Crystal  Space group  System  Method  Result
YScRhIr  F-43m  193Ir Mössbauer spectrum  r2SCAN  isomer shift against Ir metal (Ir) 1.64 mm/s; quadrupole splitting (Ir) 0.00 mm/s
Sc3IrZn  Cmcm  193Ir Mössbauer spectroscopy  r2SCAN  isomer shift against Ir metal (Ir) 2.03 mm/s
NaIrIn3  Cmmm  193Ir Mössbauer spectrum  r2SCAN  isomer shift against Ir metal (Ir) -0.54 mm/s
YIrSi  P21/c  193Ir Mössbauer spectroscopy  r2SCAN  isomer shift against Ir metal (Ir) 0.61 mm/s
Ba3SrIr2O9  P-3m1  193Ir Mössbauer spectroscopy  r2SCAN  isomer shift against Ir metal (Ir) -0.11 mm/s
CaIrF5  C2/c  193Ir Mössbauer spectroscopy  r2SCAN  isomer shift against Ir metal (Ir) -3.17 mm/s
YRhIrGa2  I-4m2  193Ir Mössbauer spectroscopy  r2SCAN  isomer shift against Ir metal (Ir) -0.18 mm/s
AgSnIrS3  Cmcm  193Ir Mössbauer spectroscopy  r2SCAN  isomer shift against Ir metal (Ir) -0.83 mm/s